DFT results

formula, symmetry, theory, result, measured
ordered In0.5Ga0.5Te, I4/mcm, DFT (LDA), density 6.64 g/cm³; energy above competing phases 43 meV/atom; states at Fermi level 0.11 per eV per atom, -
KCN, P4mm, DFT (r2SCAN), density 1.82 g/cm³; energy above competing phases 167 meV/atom; cohesive energy 4.75 eV/atom, KCN (Fm-3m): density 1520 kg/m³ (289 K)
Zr3Co4Si4, I4/mmm, DFT (r2SCAN), density 6.63 g/cm³; energy above competing phases 17 meV/atom; cohesive energy 5.73 eV/atom; states at Fermi level 0.58 per eV per atom, -
InTi2RuO5, P21/c, r²SCAN+U, density 6.04 g/cm³; energy above competing phases 98 meV/atom; states at Fermi level 0.13 per eV per atom, -